transition-state theory on r2SCAN+rVV10 predicts that the reaction HfCp(NMe2)3 → Hf(C5H5)(NMe2)2* + NMe2* (HfCp(NMe2)3 = (cyclopentadienyl)tris(dimethylamido)hafnium) at a full inhibitor layer of pyrrole (bound by pyrrole → C4H4N* + ½ H2; 4.7 per nm²) on bare W(110) (1.48 nm² cell, gas at 10 Pa) (remark: not checked against measurements; a structure isn't fully relaxed; from a constrained structure, not a true saddle; with estimated vibrations) has a log10 of the forward prefactor in s⁻¹ at 250 °C, with the adsorbed state as the initial state of 8.2 and a log10 of the rate constant from the adsorbed state in s⁻¹ at 250 °C of -43.9. transition-state theory on r2SCAN+rVV10 gives the reaction Ru(chd)(CO)3 → C9H7O3Ru* + H* (by C-H scission, on the surface's metal atoms; Ru(chd)(CO)3 = tricarbonyl(1,3-cyclohexadiene)ruthenium) at a full inhibitor layer of acetylacetone (enol) (bound by Hacac → C5H7O2* + ½ H2; 3.4 per nm²) on clean TiN(100) surface (at a gas pressure of 10 Pa, in a 1.78 nm² simulation cell) (remark: not checked against measurements; from a constrained structure, not a true saddle; its electronic state is in doubt; with estimated vibrations) a log10 of the forward prefactor in s⁻¹ at 250 °C, with the adsorbed state as the initial state of 12.3 and a log10 of the rate constant from the adsorbed state in s⁻¹ at 250 °C of -34.5. transition-state theory on r2SCAN+rVV10 predicts that the reaction [C4H4N]* + MoO2Cl2 → Cl* + [C4H4N]MoO2Cl at a full inhibitor layer of pyrrole (bound by pyrrole + OH* → C4H4N* + H2O; 2.7 per nm²), less one molecule per cell, on amorphous Al2O3 with 7.2 OH per nm² (1.11 nm² cell, gas at 10 Pa) (remark: not checked against measurements; from a constrained structure, not a true saddle; one patch of a glass that a learned potential made; the slab has a lower form; with estimated vibrations) has a log10 of the forward prefactor in s⁻¹ at 400 °C, with the adsorbed state as the initial state of 13.2 and a log10 of the rate constant from the adsorbed state in s⁻¹ at 400 °C of 3.7. transition-state theory on r2SCAN+rVV10 gives the reaction O-[C3H9Si]* + AlEt3 → O-AlEt2* + [C3H9Si]Et (AlEt3 = triethylaluminium) at a full inhibitor layer of (dimethylamino)trimethylsilane (bound by SiMe3(NMe2) + H* → SiC3H9* + C2H7N; 0.7 per nm²) on methylated a-SiO2 (SiOCH model) with 2.8 Si-CH3 and 1.4 OH per nm² (at a gas pressure of 10 Pa, in a 1.45 nm² simulation cell) (remark: not checked against measurements; one patch of a glass that a learned potential made; the slab may have a lower form; with estimated vibrations) a log10 of the forward prefactor in s⁻¹ at 250 °C, with the adsorbed state as the initial state of 11.1 and a log10 of the rate constant from the adsorbed state in s⁻¹ at 250 °C of -5.0. transition-state theory on r2SCAN+rVV10 predicts that the reaction Ru(tmm)(CO)3 → Ru(tmm)(CO)2* + CO (Ru(tmm)(CO)3 = tricarbonyl(trimethylenemethane)ruthenium) at a full inhibitor layer of ethanol (bound by EtOH + OH* → C2H5O* + H2O; 4.1 per nm²) on OH-terminated amorphous TiO2 (4.1 OH nm⁻²) (at a gas pressure of 10 Pa, in a 1.46 nm² simulation cell) (remark: not checked against measurements; one patch of a glass that a learned potential made; with estimated vibrations) has a log10 of the forward prefactor in s⁻¹ at 250 °C, with the adsorbed state as the initial state of 12.7 and a log10 of the rate constant from the adsorbed state in s⁻¹ at 250 °C of -6.6. transition-state theory on r2SCAN+rVV10 gives the reaction RuO4 → RuO4* (in which the surface's Si-N bond parts) at a full inhibitor layer of butyltrihydroxysilane (bound by Si(nBu)(OH)3 + NH2* → SiC4H11O3* + NH3; 3.4 per nm²) on amorphous Si3N4 with 4.3 NH2 and 4.3 NH per nm² (1.16 nm² cell, gas at 10 Pa) (remark: not checked against measurements; a structure isn't fully relaxed; from a constrained structure, not a true saddle; its edge-sharing tetrahedra may be unusually reactive; its electronic state is in doubt; one patch of a glass that a learned potential made; the slab has a lower form; with estimated vibrations) a log10 of the forward prefactor in s⁻¹ at 250 °C, with the adsorbed state as the initial state of 12.8 and a log10 of the rate constant from the adsorbed state in s⁻¹ at 250 °C of -15.9. transition-state theory on r2SCAN+rVV10 predicts that the reaction Ru(chd)(CO)3 → C9H7O3Ru* + H* (by C-H scission; Ru(chd)(CO)3 = tricarbonyl(1,3-cyclohexadiene)ruthenium) on clean ruthenium (0001) surface (at a gas pressure of 10 Pa, in a 1.01 nm² simulation cell) (remark: this method missed its lab check on sticking probabilities; a lower path may exist; with estimated vibrations) has a log10 of the forward prefactor in s⁻¹ at 250 °C, with the adsorbed state as the initial state of 13.0 and a log10 of the rate constant from the adsorbed state in s⁻¹ at 250 °C of 1.6. transition-state theory on r2SCAN+rVV10 gives the reaction [CH3O3S]* + Hf(NMe2)4 → NMe2* + [CH3O3S]Hf(NMe2)3* (Hf(NMe2)4 = tetrakis(dimethylamido)hafnium) at a full inhibitor layer of methanesulfonic acid (bound by MeSO3H + OH* → CH3SO3* + H2O; 4.2 per nm²) on amorphous HfO2 with 6.7 OH per nm² (1.19 nm² cell, gas at 10 Pa) (remark: not checked against measurements; from a constrained structure, not a true saddle; one patch of a glass that a learned potential made; the constraint may raise the top; with estimated vibrations) a log10 of the forward prefactor in s⁻¹ at 250 °C, with the adsorbed state as the initial state of 13.1 and a log10 of the rate constant from the adsorbed state in s⁻¹ at 250 °C of -5.8. transition-state theory on r2SCAN+rVV10 predicts that the reaction Ru(EtCp)* + H2 → RuH(EtCp)* + H* (with that H on an atom that held the fragment) on hydroxylated monoclinic ZrO2(-111), with 4.5 bridging OH per nm², carrying the product of O-H* + Ru(EtCp)2 → O-Ru(EtCp)* + EtCpH (1.33 nm² cell, gas at 10 Pa) (remark: not checked against measurements; the precursor's own reaction is doubtful) has a log10 of the forward prefactor in s⁻¹ at 250 °C, with the adsorbed state as the initial state of 12.9 and a log10 of the rate constant from the adsorbed state in s⁻¹ at 250 °C of 8.2. transition-state theory on r2SCAN+rVV10 predicts that the reaction [C4H9S]* + HfCp(NMe2)3 → NMe2* + [C4H9S]Hf(C5H5)(NMe2)2* (HfCp(NMe2)3 = (cyclopentadienyl)tris(dimethylamido)hafnium) at a full inhibitor layer of diethyl sulfide (bound by Et2S → C4H9S* + ½ H2; 2.7 per nm²), less one molecule per cell, on bare Cu(111) (1.48 nm² cell, gas at 10 Pa) (remark: not checked against measurements; an unconfirmed saddle; with estimated vibrations) has a log10 of the forward prefactor in s⁻¹ at 250 °C, with the adsorbed state as the initial state of 12.7 and a log10 of the rate constant from the adsorbed state in s⁻¹ at 250 °C of -5.4. transition-state theory on r2SCAN+rVV10 predicts that the reaction Si-H* + SiH2Cl2 → Si-Cl* + SiH3Cl on Si0.5Ge0.5(100)-(2×1):H (1 H per dimer atom) (at a gas pressure of 10 Pa, in a 1.22 nm² simulation cell) (remark: this method missed its lab check on sticking probabilities; one random arrangement of the alloy; with estimated vibrations) has a log10 of the forward prefactor in s⁻¹ at 250 °C, with the adsorbed state as the initial state of 12.1 and a log10 of the rate constant from the adsorbed state in s⁻¹ at 250 °C of -1.9. transition-state theory on r2SCAN+rVV10 gives the reaction [C4H9S]* + Mo(C6H6)2 → [C4H9S]Mo(C6H6)* + C6H6 at a full inhibitor layer of butanethiol (bound by BuSH → C4H9S* + ½ H2; 5.9 per nm²), less one molecule per cell, on clean molybdenum (110) surface (at a gas pressure of 10 Pa, in a 1.54 nm² simulation cell) (remark: not checked against measurements; from a constrained structure, not a true saddle; its electronic state is in doubt; with estimated vibrations) a log10 of the forward prefactor in s⁻¹ at 250 °C, with the adsorbed state as the initial state of 11.8 and a log10 of the rate constant from the adsorbed state in s⁻¹ at 250 °C of -37.7. transition-state theory on r2SCAN+rVV10 predicts that the reaction PH2(tBu) → PH2* + tBu* (PH2(tBu) = (tert-butyl)phosphine) on buckled-dimer p(2×2) phase of the clean (100) face of silicon (at a gas pressure of 10 Pa, in a 1.18 nm² simulation cell) (remark: this method missed its lab check on sticking probabilities; a higher saddle may lie on the way; a lower path may exist; with estimated vibrations) has a log10 of the forward prefactor in s⁻¹ at 250 °C, with the adsorbed state as the initial state of 12.9 and a log10 of the rate constant from the adsorbed state in s⁻¹ at 250 °C of -1.8.